Mo4ZnAlC2 (P-6m2); PET-MAD-S 1.6 (machine-learned potential); bulk modulus B 164 GPa